Calculated properties

Task: estimate the PBE result for a neutral Sc vacancy in YScInN3 (Cmmm) (24-atom cell) (remark: doubtful: the moment doesn't fit the electron count, so bands are partly filled on this k-mesh).
Answer: total spin magnetic moment of the cell 1.674 μB and highest spin magnetic moment among all atomic sites 0.183 μB

Task: estimate the PBEsol result for cubic barium titanium oxide.
Answer: calculated VBM–CBM gap 1.7 eV
Experiment gives it a band gap of 3.41 eV (thermal gap from high-temperature equilibrium conductivity (above 600 C), conductivity minimum vs PO2).

Q: What does PBEsol give for the (11-20) surface of NbGaC2 (P-3m1) (5.3 Å film)?
A: The DOS within ~0.2 eV of EF is 0.261 states/eV per atom.

Q: What does r2SCAN give for TlInPb2I6 (Amm2, no. 38)?
A: The volume per atom is 42 Å^3/atom.

Q: What does PBE give for a defect stannite zinc gallium sulfide(101) slab (t_film = 18.6 Å) (remark: doubtful: it includes the strain energy of another functional's geometry)?
A: The surface energy per unit area is 0.5 J/m^2.

Q: What does PBE give for the point defect Pb(Ga) in GaAlNAs (R3m, no. 160) (substitution level 1/7)?
A: The unit-cell edge length a is 3.491 Å, the c lattice constant is 19.12 Å, the mean shortest interatomic distance from the doping site is 2.648 Å and the change in average atomic volume is 1.245 %.

Q: What does PBE give for the (11-20) surface of GeSi4C (P3m1) (3.6 Å film)?
A: The IP is 4.8 eV.

Q: What does PBE give for a rutile vanadium(IV) oxide(100) slab (P4_2/mnm, no. 136) (t_film = 11.5 Å)?
A: The surface energy per unit area is 0.4 J/m^2.